Calculated properties

Crystal	System	Functional	Remark	¹⁷O C_Q [MHz]
amorphous form of InGaZnO4	O atom (bonded to 2 Ga and 1 Zn; 3.89 Å from the defect) at an O vacancy (charge 0; the missing O was bonded to 2 Ga and 2 Zn; nearest metals Ga at 1.4 Å, Zn at 1.6 Å, Zn at 2.3 Å, Ga at 2.4 Å and Zn at 3.5 Å)	LAK on r2SCAN geometries	such values missed their lab check; a learned potential made the glass	4.28